compound; space group; theory; remark; result
Al2CrLa3O9; P-3m1; r2SCAN+U shifted to the HSE06 gap; -; "onset of direct absorption at 1 per μm 4.59 eV; theoretical onset above band gap 0.62 eV; onset of direct absorption at 10 per μm 4.98 eV; direct absorption at 589 nm 0.00 per μm; efficiency of an ideal solar cell 0.5 μm thick by direct absorption 0.0 %"
Mo2Pt3Rh3; Pm; r²SCAN; -; elastic constant (C46) 0.9 GPa
Eu4AsS3; I4/mmm; HSE; -; theoretical band gap 0.00 eV
Er2S6SbTl3; C2/m; r2SCAN+rVV10; -; formation energy -1.29 eV/atom
MnP-type zirconium monotelluride; -; r²SCAN; -; "shear modulus 49.4 GPa; Young's modulus 125 GPa; Poisson ratio 0.27; density 7.33 g/cm³; hydrostatic bulk modulus 90.6 GPa; universal anisotropy index 0.96"
Pd12Au6Sn; R-3; r²SCAN; -; "electrons per atom (filled shells, Sn 5p) 2.4; band centre from the Fermi level (filled shells, Sn 5p) -4.13 eV"
La6S3Se2Si; C2/m; r2SCAN+rVV10; -; "states at the Fermi level per eV per atom of its element (La 5d) 0.55; states at the Fermi level per eV per atom of its element (La 4f) 0.12; states at the Fermi level per eV per atom of its element (Si 3p) 0.15; states at the Fermi level per eV per atom of its element (Se 4p) 0.053; states at the Fermi level per eV per atom of its element (S 3p) 0.043"
AgCuF5Na; P-1; r2SCAN+U; -; theoretical least direct gap 1.07 eV
PdScY2; P4/mmm; r²SCAN; metallic, and in good metals electrons carry most of the heat; "bulk over shear modulus 2.00; longitudinal sound speed 4.39 km/s; transverse sound speed 2.40 km/s; mean sound speed 2.68 km/s; Debye temperature 271 K; minimum lattice thermal conductivity 0.59 W/(m K)"
B6Co21Sc2; Fm-3m; r²SCAN; -; "field gradient Vzz (Sc) 0.00 ×10²¹ V/m²; field gradient Vzz (B) 0.30 ×10²¹ V/m²; field gradient's asymmetry (B) 0.00; quadrupole coupling size (B) 0.298 MHz; highest NQR line (B) 0.149 MHz"
Ni4Sc3Sn4; Immm; r²SCAN; -; "absorption of a small sphere in water (400 to 700 nm) 15 μm²/μm³; absorption of a small sphere in water (700 to 1350 nm) 6.3 μm²/μm³"
C16H14N2O10; P-1; r2SCAN+rVV10; -; mean electron effective mass 3.70 m_e
Ag2Pd3Se2; C2/m; r²SCAN; -; "width of hyperbolic range 0.00 eV; mean interband ε2 from 800 to 2500 nm 32"
Ca2F6Ni; P4_2/mnm; r2SCAN+U; -; hole mass (in the ab plane) 24 m_e
Cr2ScTe4; C2/m; r2SCAN+rVV10; -; "mean Bader basin volume (Sc) 11.7 Å³; mean Bader basin volume (Cr) 12.8 Å³; mean Bader basin volume (Te) 36.6 Å³"
Br5CGd3; P-1; HSE; -; theoretical band gap 1.01 eV
Bi2Co3Se2; C2/m; HSE; -; theoretical band gap 0.00 eV
Al2MnNi2Pt2Ti; P-4m2; r²SCAN; -; "states at the Fermi level per eV per atom of its element (Ti 3d) 1.17; states at the Fermi level per eV per atom of its element (Mn 3d) 0.30; states at the Fermi level per eV per atom of its element (Ni 3d) 0.69; states at the Fermi level per eV per atom of its element (Pt 5d) 0.29; states at the Fermi level per eV per atom of its element (Al 3p) 0.37"
Ni2Zn; C2/m; r²SCAN; -; "elastic constant (C44) 110 GPa; elastic constant (C55) 61.8 GPa; elastic constant (C66) 123 GPa; elastic constant (C15) 49.1 GPa; elastic constant (C25) -15.3 GPa; elastic constant (C35) -32.9 GPa"
CuLa2NiSi4; Amm2; r²SCAN; -; formation energy -0.75 eV/atom
Cl6KMgPu; P-31c; r2SCAN+rVV10; -; magnetisation 0.22 T
Ag2S3Sb; Imm2; r2SCAN+rVV10; -; "elastic constant (C44) 10.9 GPa; elastic constant (C55) 17.1 GPa; elastic constant (C66) 3.6 GPa"
As4Fe3O16Zn3; P2_1/c; r2SCAN+U; -; "elastic constant (C44) 25.4 GPa; elastic constant (C55) 36.3 GPa; elastic constant (C66) 25.7 GPa; elastic constant (C15) 5.1 GPa; elastic constant (C25) -7.5 GPa; elastic constant (C35) -8.1 GPa"
Br6CdCs3; Cmc2_1; r2SCAN+rVV10; -; states at the Fermi level 0.046 per eV per atom